With r2SCAN meta-GGA, we obtain for C_Si at the (110) twin boundary of MnP-type NiSi (most favorable segregation site, 1 solute per 0.68 nm²) a minimum C-Ni distance from the solute of 1.87 Å, a minimum C-Si distance from the solute of 1.91 Å, a Bader charge of the carbon solute of -1.61 e and a volume of the Voronoi polyhedron around the C solute of 9.7 Å^3.
With r2SCAN meta-GGA, we obtain for interstitial C at the metastable form of the coincidence interface of NiAl(110) with N-terminated wurtzite AlN(000-1) (most favorable segregation site, 1 solute per 0.93 nm², supercell with 8:11 surface cells, rotation angle 12.4°, in-plane strains in AlN of 3.7% and -2.7%) (remark: an idealized interface, with no sites tried inside the AlN; the clean interface may be only metastable) a minimum C-Ni distance from the solute of 1.79 Å, a minimum C-Al distance from the solute of 2.08 Å, a Bader charge of the carbon solute of -1.19 e and a volume of the Voronoi polyhedron around the C solute of 9.5 Å^3.